Simulation summary

Fe4Cd3Ge [P4/mmm], on the lattice of Fe4Al3Ge
functional: TM
net moment: 0.65 μB/atom

Co3Sn4 [R-3m], in the unit cell of Rh3Sn4
functional: DFT (PBEsol)
net moment: 0.22 μB/atom

FeIrNiAl [Pmmm]
functional: WC
net moment: 0.87 μB/atom

C26H12Br4FeO2S12 [C2/c], +2% biaxial strain in (001), no Poisson relaxation
functional: DFT-LDA
net moment: 0.09 μB/atom

CoPt2Cu3 [Pmmm]
functional: PBEsol+SOC
net moment: 0.39 μB/atom

manganese aluminum [Pm-3m]
functional: HSE06 hybrid DFT
net moment: 1.84 μB/atom

Co2In [P63/mmc]
functional: LAK
net moment: 1.17 μB/atom

Nb3MnFe2 [P4/mmm]
functional: r2SCAN meta-GGA
net moment: 0.37 μB/atom